DFT results

Formula	System	Functional	Remark	Result
clean InN(10-10)	reaction Sc (adatom) + In (top layer) → Sc (top layer) + In (adatom) (an adatom's exchange into the top layer), 1.61 nm² cell	r²SCAN+rVV10	-	zero-point energy correction to the activation energy -0.02 eV; ΔZPE of reaction 0.01 eV
otherwise H-terminated Si(001)-(2×1)	reaction Ge2H6(g) → GeH3* + GeH3* (dissociative adsorption; GeH3 goes to the Si atom and GeH3 to the C atom) at the two atoms of one dimer (bare Si and bare C), 2.36 nm² slab cell	r²SCAN+rVV10	-	ΔZPE‡ (transition state minus adsorbed state) -0.05 eV; ΔE_ZPE of the TS with respect to the separated reactants -0.05 eV; ΔZPE_ads before reaction 0.00 eV
Ta(110) with 3.3 Cl per nm² on its terrace	etch step *TaCl + *Cl → TaCl2(g) (the Ta is an adatom, and takes Cl from the terrace), 1.23 nm² cell	r²SCAN+rVV10	-	ZPE correction to the activation energy -0.02 eV
otherwise H-terminated Si(110)	reaction Si2H6(g) → Si2H5* + H* (dissociative adsorption; Si2H5 goes to the Ge atom and H to the Si atom) at two bonded surface atoms (bare Si and bare Ge), 1.25 nm² slab cell	r²SCAN+rVV10	-	ΔZPE‡ (transition state minus adsorbed state) 0.00 eV; ΔE_ZPE of the TS with respect to the separated reactants 0.02 eV; ΔZPE_ads before reaction 0.03 eV; zero-point vibrational contribution to the energy of reaction, with the separated reactants as the zero of energy and the product as the final state 0.07 eV
bare bixbyite In2O3(111)	ligand transfer O* + BF3 → O-BF2* + F*, which hands F to a top In atom (originally bonded to 5 O), 1.78 nm² cell	r²SCAN+rVV10	-	zero-point energy correction to the activation barrier, relative to the adsorbed state -0.02 eV; ZPVE correction to the saddle-point energy relative to isolated reactants 0.02 eV; zero-point energy correction to the pre-reaction adsorption energy 0.04 eV
H-Si(100) surface (2×1, 1 H on each dimer atom)	etch step (*Si)2(*SiH)SiF + HF(g) → (*Si)2SiF2 + *SiH2 (HF breaking the Si-Si dimer bond; doped with As; As in place of a subsurface Si, two bonds from the site), periodic slab with a lateral area of 1.18 nm²	r²SCAN+rVV10	a state is metallic, and so sensitive to the k-mesh	ΔZPE‡ (relative to the adsorbed state) -0.10 eV; ΔE_ZPE of the transition state vs. separated reactants -0.03 eV; ZPE correction to E_ads (before reaction) 0.07 eV
AlN(10-10), outermost Al atoms each bonded to one NH2, outermost N atoms each bonded to one H	reaction N-H* + AlCl3 → N-AlCl2* + HCl (first ligand exchange), 0.93 nm² slab cell	r²SCAN+rVV10	-	ΔZPE‡ (transition state minus adsorbed state) -0.08 eV; ΔE_ZPE of the TS with respect to the separated reactants 0.05 eV; ΔZPE_ads before reaction 0.14 eV; zero-point vibrational energy (ZPVE) correction to the reaction energy between separated reactants and separated products -0.12 eV
β-Si3N4 (0001) surface with NH2 and NH densities of 6.0 and 6.0 nm⁻², respectively	reaction N-H* + Hf(OMe)4 → N-Hf(OMe)3* + MeOH (first ligand exchange), 1.50 nm² slab cell	r²SCAN+rVV10	-	ΔZPE‡ (transition state minus adsorbed state) -0.13 eV; ΔE_ZPE of the TS with respect to the separated reactants -0.08 eV; ΔZPE_ads before reaction 0.05 eV; zero-point vibrational energy (ZPVE) correction to the reaction energy between separated reactants and separated products -0.04 eV